First-principles data

When CdZnTe2 (space group P3m1) is calculated with DFT-PBE, the hole effective mass mh* harmonically averaged over directions is 0.182 mₑ. When ScInO3 (space group R32) is calculated with revPBE, the hole effective mass mh* harmonically averaged over directions is 1.447 mₑ. When Cd6Hg2MgZnTe10 (space group Pm) (+2% biaxial strain in the (001) plane) is calculated with DFT-PBE (remark: doubtful: the gap is so narrow that the bands may be inverted), the hole effective mass mh* harmonically averaged over directions is 0.425 mₑ. We ran revPBE on HfTiS4 (space group P-4m2) and found that its hole effective mass mh* harmonically averaged over directions is 0.296 mₑ. When Rb2SrPbBr6 (space group P21/c) (under uniaxial strain of -2.4% in the [100] direction) is calculated with DFT-PBE, the hole effective mass mh* harmonically averaged over directions is 0.511 mₑ, the energy relative to the unstrained structure is 1.752 meV atom⁻¹ and the σ (uniaxial, tension positive) is -0.565 GPa. When K2NaNb3S9 (space group P3m1) is calculated with DFT-PBEsol (remark: doubtful: the gap is so narrow that the bands may be inverted), the hole effective mass mh* harmonically averaged over directions is 0.635 mₑ. We ran DFT-PBE on Ge3SO6 (space group Cmcm) (under an applied pressure of 2 GPa) (remark: doubtful) and found that its hole effective mass mh* harmonically averaged over directions is 2.300 mₑ. When PdZnP4 (space group Pc) (under uniaxial strain of -1% in the [001] direction) is calculated with DFT-PBEsol, the hole effective mass mh* harmonically averaged over directions is 0.602 mₑ, the energy relative to the unstrained structure is 0.759 meV atom⁻¹ and the σ (uniaxial, tension positive) is -1.375 GPa. We ran DFT-PBEsol on thortveitite-type cadmium pyrovanadate and found that its hole effective mass mh* harmonically averaged over directions is 1.972 mₑ. We ran DFT (LDA) on CuAlC2O6 (space group R-3) (remark: doubtful) and found that its hole effective mass mh* harmonically averaged over directions is 4.629 mₑ. When La3Si2N3O4 (space group Immm) (+2.25% biaxial strain in the (001) plane, other dimensions held) is calculated with DFT-PBE, the hole effective mass mh* harmonically averaged over directions is 0.960 mₑ, the energy relative to the unstrained structure is 16.31 meV atom⁻¹ and the ⟨σ∥⟩ (tension positive) is 9.148 GPa. We ran DFT-PBE on Sr2ZnS3 (space group Pnma) (under biaxial strain of +2.4% in the (001) plane, other dimensions fixed) and found that its hole effective mass mh* harmonically averaged over directions is 0.642 mₑ, its energy relative to the unstrained structure is 8.191 meV atom⁻¹ and its ⟨σ∥⟩ (tension positive) is 2.257 GPa. When Y2InGaO6 (space group P-6m2) (under biaxial strain of +1% in the (10-10) plane, other dimensions fixed) is calculated with DFT-PBEsol, the hole effective mass mh* harmonically averaged over directions is 1.178 mₑ, the energy relative to the unstrained structure is 2.573 meV atom⁻¹ and the ⟨σ∥⟩ (tension positive) is 3.426 GPa. We ran DFT-PBEsol on calcium titanate (space group Amm2) and found that its hole effective mass mh* harmonically averaged over directions is 1.259 mₑ. When demicheleite-(Cl) (BiSCl) (space group Pnma) (-1.5% uniaxial strain along [010]) is calculated with DFT (LDA), the hole effective mass mh* harmonically averaged over directions is 0.537 mₑ, the energy relative to the unstrained structure is 0.917 meV atom⁻¹ and the σ (uniaxial, tension positive) is -0.819 GPa. When WMo3Se2Te6 (space group P3m1) is calculated with DFT-r2SCAN, the hole effective mass mh* harmonically averaged over directions is 0.679 mₑ. Experiment gives unstrained TlBr (cubic, Pm-3m) a hole mass of 0.7 m_e (polaron). We ran DFT-PBEsol on CsCl-type TlBr (space group Pm-3m) (on the lattice of TlI) and found that its hole effective mass mh* harmonically averaged over directions is 0.471 mₑ. When Al2TaNbS8 (space group C2) (-3% biaxial strain in the (001) plane) is calculated with DFT-PBEsol (remark: doubtful), the hole effective mass mh* harmonically averaged over directions is 0.975 mₑ. When PbSi4C5 (space group R3m) is calculated with GFN1-xTB (tight binding), the hole effective mass mh* harmonically averaged over directions is 1.557 mₑ. When ferroelectric orthorhombic hafnia (under uniaxial strain of -2% in the [100] direction) is calculated with DFT-PBEsol, the hole effective mass mh* harmonically averaged over directions is 1.852 mₑ, the energy relative to the unstrained structure is 4.849 meV atom⁻¹ and the σ (uniaxial, tension positive) is -7.015 GPa. We ran DFT-r2SCAN on SnSi5C6 (space group Cm) (-3.6% equibiaxial strain in (001)) and found that its hole effective mass mh* harmonically averaged over directions is 0.753 mₑ, its energy relative to the unstrained structure is 46.59 meV atom⁻¹ and its ⟨σ∥⟩ (tension positive) is -19.42 GPa. When wurtzite boron phosphide is calculated with DFT-PBEsol, the hole effective mass mh* harmonically averaged over directions is 0.363 mₑ. We ran DFT (LDA) on Lu3CuS3Te2 (space group P-62m) and found that its hole effective mass mh* harmonically averaged over directions is 0.541 mₑ. When SnGeS2 (space group Cmc21) is calculated with rev-vdW-DF2, the hole effective mass mh* harmonically averaged over directions is 0.352 mₑ. When Al7Ga2P3As6 (space group Cm) (under uniaxial strain of -4.5% in the [100] direction) is calculated with GLLB-SC, the hole effective mass mh* harmonically averaged over directions is 0.284 mₑ. We ran DFT-PBEsol on TiSi2O6 (space group C222) (at 3 GPa) and found that its hole effective mass mh* harmonically averaged over directions is 2.041 mₑ. When SiGe5N8 (space group Pm) (-1.5% equibiaxial strain in (001)) is calculated with DFT (LDA) (remark: doubtful), the hole effective mass mh* harmonically averaged over directions is 6.274 mₑ. When GeO2 (amorphous) is measured, the Young's modulus is 43.1 GPa. When GeO2 (tetragonal, P42/mnm) is measured, the shear modulus is 150 GPa. We ran DFT-PBEsol on cristobalite-type germania (space group P41212) and found that its hole effective mass mh* harmonically averaged over directions is 2.489 mₑ, its arithmetic mean of the Voigt and Reuss shear moduli is 22.07 GPa, its E_VRH is 50.87 GPa, its C11 is 46.28 GPa, its C12 is 4.85 GPa and its C13 is 17.74 GPa. When Na2CdSnSe4 (space group I-42m) is calculated with DFT-PBEsol, the hole effective mass mh* harmonically averaged over directions is 0.633 mₑ. When CaTaSbO6 (space group F-43m) is calculated with DFT-PBEsol (remark: doubtful), the hole effective mass mh* harmonically averaged over directions is 1.418 mₑ. We ran DFT-r2SCAN on Cd2HfSnO6 (space group R3) and found that its hole effective mass mh* harmonically averaged over directions is 2.509 mₑ. When GdGa3O6 (space group Cm) is calculated with DFT-PBEsol, the hole effective mass mh* harmonically averaged over directions is 1.484 mₑ and the highest spin moment of any atom is 6.769 μ_B.